First-principles data

At the r²SCAN+rVV10//rev-vdW-DF2 level, splitting of chemisorbed CH₃NHC into adsorbed CH₂NHC and a hydrogen adatom on Si-terminated CoSi₂(111) (remark: not checked against measurements) shows a ΔE_rxn (species adsorbed separately) of -0.05 eV.
At the optB88-vdW//rev-vdW-DF2 level, cyclo[C(CCH)CCHCHCHCH] adsorbed on Mo(110) precovered with 10.7 O per nm² (periodic surface cell of 1.12 square nanometres) (remark: the same calculation in rev-vdW-DF2 missed its lab check on clean surfaces; the layer rearranges into a higher form than its reference, and a lower one may exist; the layer has a lower arrangement that the search missed) shows a formation energy referenced to gas-phase CH₄ and H₂ of 8.11 eV and a ΔΔE_ads vs. clean surface (positive = weaker binding) of 1.66 eV.
At the ωB97M-V/SMD//B3LYP-D4 level, the aqueous cleavage of the Si-N bond of SiF3-N(SiH3)2 (a cluster model of silicon nitride) by water (helped by H3PO4) (3 further explicit waters, etchant at 1 mol/L, associative path) (remark: this method missed its lab check) shows a relative electronic energy of intermediate 3 (adduct, separated reactants as zero) of -60.9 kJ mol⁻¹, an electronic energy of the fourth transition state (Si–N bond breaking) with respect to the isolated reactants of -51.8 kJ mol⁻¹ and an electronic energy of the post-reaction complex with respect to the separated reactants of -64.4 kJ mol⁻¹.
At the LC-ωPBE-D3(BJ)/SMD//B3LYP-D4 level, the aqueous cleavage of the Si-N bond of Si(OH)2-NH in the ring Si(OH)2NH(SiH2NH)3 (a cluster model of silicon nitride) by HF with H3O⁺ (with 3 extra water molecules treated explicitly, 1 mol L⁻¹ preassembled etchant, via an associative pathway) (remark: this method missed its lab check; ωB97M-V's Si-N barriers are far below those from measured etch rates) shows an overall free-energy barrier ΔG‡ (25 °C, largest climb from the reactants or any earlier minimum) of 27.7 kJ mol⁻¹ and a log10 of the pseudo-first-order Eyring rate constant per bond in s⁻¹ at 25 °C and 1 mol/L preassociated etchant of 7.9.
According to one-shot HSE06 on r²SCAN+rVV10 orbitals and geometries, a vacuum-separated Hf₀.₅Zr₀.₅O₂ (101) slab containing 12 cation planes and constructed from the non-centrosymmetric orthorhombic structure (space group Pca2_1) (polar c axis, layer-by-layer Hf/Zr ordering, coverage of 3 H₂O on each face with 1 H⁺ relocated from the positive to the negative face, both per 37 Å²) (remark: not checked against measurements; some molecules are loosely bound and turn easily; sensitive to the arrangement of H; the k-mesh can miss a band edge) has an ionization energy at the positive polar face of 6.29 eV, an ionization energy of the negative polar surface of 6.46 eV, an E_vac − E_CBM at the positive polar face of 0.88 eV, a P− surface electron affinity of 1.04 eV and a calculated band-gap energy (counting any surface states) of 5.41 eV.
According to rev-vdW-DF2, a 5-layer stack of BN in Ab Ca Bc Cb Ba stacking (sites lettered from the bottom, anions in capitals) (remark: not checked against measurements) has a lattice parameter fixed to that of the isolated monolayer of 2.509 Å, an interlayer E_bind (per interface) of 21.29 meV/Å^2, a Δφ (electrostatic potential in vacuum, above minus below) of -141.6 mV and an out-of-plane 2D polarization (positive upward) of -1.254 pC/m.
According to ωB97M-V/SMD//B3LYP-D4, GeH(GeH₃)F-H oxidation at the Ge-H bond (Ge cluster model, oxidant: HO₂⁻, solvent: water) (explicit solvation by 3 extra waters, 1 molar etchant, oxidation in more than one elementary step) (remark: this method missed its lab check; probably too high, as this functional overestimates saddles with a long O-O bond) has a Gibbs free energy change from the free reactants to the second transition state (H–O bond forms as the Ge–H and O–O bonds break) at 25 °C of 108.3 kJ mol⁻¹.
According to rev-vdW-DF2, adsorbed HI on Ru(0001) (remark: some starts fell apart, so it may be short-lived) has a change in zero-point energy upon adsorption of 0.02 eV, a q_Bader(ads) of 0.11 e, an adsorbate-induced work function change, one adsorbate per 1.02 nm² of -0.63 eV and a harmonic ν_max of the adsorbate of 1884 cm-1.